{"compound": "monoclinic HfO2", "space_group": "P21/c", "system": "substitutional Re on the Hf site, spin-polarized, total moment 1 μB at charge state -4 and 0 μB at charge state -5", "method": "r²SCAN", "remark": "an unsure charge correction", "mass-weighted displacement ΔQ between the charge states (-4/-5) [amu^½ Å]": 2.22, "largest displacement of an atom between the charge states (-4/-5) [Å]": 0.12}
{"compound": "β-Si3N4", "space_group": "P63/m", "system": "Re on Si's site, net spin 0 μB at charge -3 and 1 μB at charge -4", "method": "DD-r2SCAN", "remark": "one charge is never the lowest (negative U); an unsure charge correction", "mass-weighted displacement ΔQ between the charge states (-3/-4) [amu^½ Å]": 3.11, "largest displacement of an atom between the charge states (-3/-4) [Å]": 0.46}
{"compound": "diamond cubic Si", "system": "Sc interstitial defect, spin-polarized, total moment 0 μB at charge state +3 and 1 μB at charge state +2", "method": "DD-r2SCAN", "mass-weighted displacement ΔQ between the charge states (+3/+2) [amu^½ Å]": 0.73, "largest displacement of an atom between the charge states (+3/+2) [Å]": 0.04}
{"compound": "4H-SiC", "system": "carbon divacancy, both on k sites of C, spin moment 1 μB in charge state -1 and 0 μB in charge state -2", "method": "r²SCAN", "mass-weighted displacement ΔQ between the charge states (-1/-2) [amu^½ Å]": 1.91, "largest displacement of an atom between the charge states (-1/-2) [Å]": 0.24}
{"compound": "α-quartz SiO2", "space_group": "P3221", "system": "Hg on Si's site, net spin 1 μB at charge -1 and 0 μB at charge -2, in a metastable form at charge -2", "method": "r²SCAN", "mass-weighted displacement ΔQ between the charge states (-1/-2) [amu^½ Å]": 1.92, "largest displacement of an atom between the charge states (-1/-2) [Å]": 0.16}